Calculated properties

Within r2SCAN+rVV10, the Ta-Ru-Co compound TaRu2Co [Pmm2] is found to have a density of states within about 0.2 eV of the Fermi level of 1.008 states/eV per atom.
tantalum selenide (TaSe2) [Fmm2] (under biaxial strain of +1% in the (010) plane) was studied in HSE06+D3(BJ), where its density of states within about 0.2 eV of the Fermi level equals 0.628 states/eV per atom, its mean Fermi velocity equals 3.446 10⁵ m/s, its energy relative to the unstrained cell equals 2.974 meV/atom and its mean in-plane stress, positive in tension equals 2.334 GPa.
Within r²SCAN, antiperovskite La3InN [Pm-3m] (+4.5% biaxial strain in the (001) plane) is found to have a density of states within about 0.2 eV of the Fermi level of 0.457 states/eV per atom, an energy relative to the unstrained cell of 44.34 meV/atom and a mean in-plane stress, positive in tension of 5.422 GPa.
Within optB86b-vdW, the Ru-Pt-Al compound Ru2PtAl4 [R-3m] is found to have a density of states within about 0.2 eV of the Fermi level of 0.433 states/eV per atom.
Within r²SCAN, titanium cobalt germanide (TiCoGe) [P-62m] (under 10 GPa pressure) is found to have a density of states within about 0.2 eV of the Fermi level of 0.573 states/eV per atom, a spin polarisation near the Fermi level of 17.59 % and a largest spin moment on one atom of 0.519 μB.
Within GGA-PBEsol, rhodium copper oxide (RhCuO3) [C2/m] (fixed CoCuO3 cell) (remark: doubtful: the average over energy may be far from the value at the Fermi level itself, and can even change the other way) is found to have a density of states within about 0.2 eV of the Fermi level of 0.605 states/eV per atom.
Within TM, sodium indium arsenide (NaInAs) [C2/m] (biaxially strained by +1% in the (001) plane, cell otherwise fixed) is found to have a density of states within about 0.2 eV of the Fermi level of 0.077 states/eV per atom.
Y6FeSb2 [P-62m] was studied in GGA-PBEsol, where its density of states within about 0.2 eV of the Fermi level equals 1.028 states/eV per atom, its spin polarisation near the Fermi level equals 7.93 %, its largest spin moment on one atom equals 1.180 μB, its magnetocrystalline anisotropy (positive for an easy axis) equals -0.011 meV/atom, its magnetocrystalline anisotropy per volume (positive for an easy axis) equals -0.066 MJ/m³ and its orbital moment of the most magnetic element equals 0.049 μB.
the Co-Ni-Ti compound CoNi5Ti [I4mm] was studied in DFT-LDA, where its density of states within about 0.2 eV of the Fermi level equals 1.502 states/eV per atom, its spin polarisation near the Fermi level equals -53.85 % and its largest spin moment on one atom equals 1.572 μB.
Within HSE, the U-Au-Cu compound UAuCu4 [F-43m] ([001] axis strained by +2.4%, remaining dimensions unchanged) (remark: not the ground state) is found to have a density of states within about 0.2 eV of the Fermi level of 0.510 states/eV per atom, a spin polarisation near the Fermi level of 8.87 % and a largest spin moment on one atom of 1.940 μB.
Within optB86b-vdW, the Pd-Pt-Ni compound PdPt4Ni3 [I4/mmm] (under biaxial strain of +1.5% in the (110) plane) is found to have a density of states within about 0.2 eV of the Fermi level of 1.523 states/eV per atom, a spin polarisation near the Fermi level of -33.96 % and a largest spin moment on one atom of 0.707 μB.
Within WC, the Fe-Co-Pd compound Fe2CoPd [I4/mmm] (fixed Fe2CoNi cell) is found to have a density of states within about 0.2 eV of the Fermi level of 1.270 states/eV per atom, a mean Fermi velocity of 2.714 10⁵ m/s, a spin polarisation near the Fermi level of 19.26 % and a largest spin moment on one atom of 2.329 μB.
Within WC, TiRh4Zn2Ge [P4/mmm] (+1% biaxial strain in the (001) plane) is found to have a density of states within about 0.2 eV of the Fermi level of 0.334 states/eV per atom.
Al6Te2S [C2/m] (on the lattice of Sc6Te2S) was studied in mBEEF, where its density of states within about 0.2 eV of the Fermi level equals 0.344 states/eV per atom.
Zr2Cr2CN3 [Imm2] (on the lattice of Zr2Mo2CN3) was studied in r2SCAN-L, where its density of states within about 0.2 eV of the Fermi level equals 0.492 states/eV per atom, its spin polarisation near the Fermi level equals 29.49 % and its largest spin moment on one atom equals 1.338 μB.
Within r2SCAN+D3(BJ), copper telluride (Cu2Te) [Cmcm] (biaxially strained by +2% in the (010) plane, cell otherwise fixed) is found to have a density of states within about 0.2 eV of the Fermi level of 0.410 states/eV per atom, an energy relative to the unstrained cell of 3.383 meV/atom and a mean in-plane stress, positive in tension of 1.270 GPa.
Within AM05, tantalum rhodium boride (TaRh2B4) [Immm] is found to have a density of states within about 0.2 eV of the Fermi level of 0.212 states/eV per atom.
Within GGA-PBEsol, tantalum titanium oxide (TaTi2O6) [P312] is found to have a density of states within about 0.2 eV of the Fermi level of 0.630 states/eV per atom, a spin polarisation near the Fermi level of 40.26 % and a largest spin moment on one atom of 0.295 μB.
WMoP2As2 [Cm] (+2.25% biaxial strain in the (010) plane) was studied in GGA-PBEsol, where its density of states within about 0.2 eV of the Fermi level equals 0.184 states/eV per atom, its energy relative to the unstrained cell equals 17.16 meV/atom and its mean in-plane stress, positive in tension equals 7.642 GPa.
Within GGA-PBEsol, the Hf-Au-Cu-In compound HfAuCuIn [F-43m] (fixed HfPdCuIn cell) is found to have a density of states within about 0.2 eV of the Fermi level of 0.325 states/eV per atom, a shear modulus (Hill average) of 43.79 GPa, a Young's modulus (Hill average) of 121.6 GPa, an elastic constant C11 of 204.2 GPa, an elastic constant C12 of 171.5 GPa and an elastic constant C44 of 82.51 GPa.
Within AM05, the Ag-Cu-Au compound AgCu3Au3 [I4mm] is found to have a density of states within about 0.2 eV of the Fermi level of 0.291 states/eV per atom.
the Cd-Cu compound Cd6Cu [R-3] was studied in vdW-DF3-opt1, where its density of states within about 0.2 eV of the Fermi level equals 0.341 states/eV per atom.
Within GGA-PBEsol, LuCo [R-3m] is found to have a density of states within about 0.2 eV of the Fermi level of 1.022 states/eV per atom, a mean Fermi velocity of 3.576 10⁵ m/s, a spin polarisation near the Fermi level of -30.81 %, a largest spin moment on one atom of 0.648 μB and an energy relative to the Cmcm structure of 446.7 meV/atom.
Within DFT-LDA, the Rh-Ni-Al compound RhNi3Al4 [P4/mmm] is found to have a density of states within about 0.2 eV of the Fermi level of 0.501 states/eV per atom.